{"compound": "alpha-Ti2O3", "method": "GFN1-xTB (tight binding)", "density of states within about 0.4 eV of the Fermi energy [states/eV per atom]": 1.885}
{"compound": "Y2SbTe", "space_group": "R-3m", "system": "(11-20) surface, 8.6 Å film", "method": "r²SCAN", "surface energy [J m-2]": 0.96}
{"compound": "TiAgF6", "space_group": "P-1", "method": "GGA-PBEsol", "max. atomic spin moment ms [μ_B]": 0.592}
{"compound": "orthorhombic Rb2TeSe2", "space_group": "#36", "method": "r²SCAN", "directional harmonic mean hole mass ⟨1/mh*⟩⁻¹ [m₀]": 1.063}
{"compound": "rhombohedral InAl5As6", "space_group": "#146", "system": "neutral vacant As site (site 1 of 4), 24 atoms/cell", "method": "MS1", "calculated energy gap between occupied and unoccupied states [eV]": 0.000}
{"compound": "tetragonal La2Zn4GaAl3", "space_group": "#115", "system": "neutral vacant La site, 30 atoms/cell", "method": "r²SCAN", "density of states within about 0.4 eV of the Fermi energy [states/eV per atom]": 0.337}
{"compound": "In4Al3P5Sb2", "space_group": "Cm", "system": "neutral Al vacancy (site 3 of 3), 42-atom cell", "method": "HSE", "remark": "doubtful", "calculated width of the largest electronic gap close to EF [eV]": 0.667, "net spin magnetization integrated over the cell [μ_B]": 1}
{"compound": "BaCuAs", "space_group": "P213", "method": "HSEsol", "calculated band gap Eg [eV]": 1.38}
{"compound": "orthorhombic MnFe4Ni2Ga", "space_group": "#38", "method": "GGA-PBEsol", "remark": "doubtful", "density of states within about 0.4 eV of the Fermi energy [states/eV per atom]": 0.918, "degree of spin polarisation around EF [%]": -17.65, "Voigt–Reuss–Hill shear modulus [GPa]": 85.33, "Young's modulus E in the Hill approximation [GPa]": 222.3, "ω_max(Γ) of the simulation cell [cm⁻¹]": 304.5, "max. atomic spin moment ms [μ_B]": 2.591}
{"compound": "h-W2N3", "system": "C on the N site (3-fold site), on 1 of 24 sublattice sites", "method": "r2SCAN+rVV10", "energy of substitution [eV]": 2.39}
{"compound": "Ca5Bi3", "space_group": "P63/mcm", "system": "neutral Bi vacancy, 32-atom cell", "method": "r2SCAN+SOC", "density of states within about 0.4 eV of the Fermi energy [states/eV per atom]": 0.332}
{"compound": "monoclinic TiSn4Se10", "space_group": "#12", "system": "2D slab, layer count 2", "method": "HISS", "remark": "doubtful: this k-mesh is coarse for a metal", "ionization potential (IP) [eV]": 6.57}
{"compound": "SrMgAu5", "space_group": "I-4m2", "system": "(100) surface, 7.1 Å film", "method": "HSE", "remark": "doubtful: it includes the strain energy of another functional's geometry", "surface energy [J m-2]": 0.88}
{"compound": "Ca4Te3Se", "space_group": "Pm-3m", "system": "neutral Te vacancy, 32-atom cell", "method": "HSE", "calculated width of the largest electronic gap close to EF [eV]": 1.632, "calculated energy gap between occupied and unoccupied states [eV]": 0.857}
{"compound": "tetragonal CaIrPtSi2", "space_group": "#129", "system": "(100) surface plane, 8.2 Å slab", "method": "r²SCAN", "WF [eV]": 4.20}
{"compound": "rhombohedral CoSnF6", "space_group": "#148", "system": "(10-10) surface plane, 7.6 Å slab", "method": "HSE12", "EA [eV]": 5.75}
{"compound": "1T-TiTe2", "system": "Ga on the Ti site, on 1 of 9 sublattice sites", "method": "PET-OMat-S (machine-learned potential)", "remark": "doubtful: it includes the strain energy of another functional's geometry", "energy of substitution [eV]": 2.10}
{"compound": "rhombohedral Fe3Ni5", "space_group": "#160", "method": "PET-OMat-S (machine-learned potential)", "second-order elastic constant C11 [GPa]": 276.0, "second-order elastic constant C12 [GPa]": 138.4, "second-order elastic constant C13 [GPa]": 89.30, "second-order elastic constant C33 [GPa]": 346.4, "second-order elastic constant C44 [GPa]": -145.6}
{"compound": "monoclinic Sc5Si6", "space_group": "#10", "system": "Hf on the Sc site (site 2 of 3), on 1 of 20 sublattice sites", "method": "GGA-PBEsol", "density of states within about 0.4 eV of the Fermi energy [states/eV per atom]": 0.435}
{"compound": "orthorhombic ScAuSnS4", "space_group": "#74", "method": "r²SCAN", "V/N [Å³/atom]": 22.0}
{"compound": "monoclinic Cs4IrO4", "space_group": "#12", "method": "PBEsol+SOC", "remark": "doubtful: the gap is so narrow that the bands may be crossed or inverted", "calculated band gap Eg [eV]": 0.13}
{"compound": "cubic Mn2ZnGa", "space_group": "#225", "method": "r²SCAN", "density of states within about 0.2 eV of the Fermi energy [states/eV per atom]": 0.451, "Fermi-surface average of vF [10⁵ m/s]": 5.239, "degree of spin polarisation around EF [%]": -37.42, "max. atomic spin moment ms [μ_B]": 3.728}
{"compound": "NpO2", "space_group": "Fm-3m", "system": "(110) surface, 3.8 Å film", "method": "GGA-PBEsol", "max. atomic spin moment ms [μ_B]": 2.494}
{"compound": "rhombohedral In5AsSb4", "space_group": "#166", "method": "PET-OMAD-S (machine-learned potential)", "V/N [Å³/atom]": 26.4}